DFT results

bixbyite In2O3, Ga(In)–F(i) complex, charge 0, spin 1/2, on the In site with 6 O at a mean 2.18 Å, about C1 symmetry, nucleus: In with 1 F at 2.14 Å and 6 O at 2.15 to 2.27 Å, 2.24 Å from the atom with the most spin
functional: HSE06
remark: the isotropic part lacks core polarization
principal ¹¹⁵In hyperfine value (smallest in size): -49.0 MHz
principal ¹¹⁵In hyperfine value (middle in size): -50.6 MHz
principal ¹¹⁵In hyperfine value (largest in size): -53.2 MHz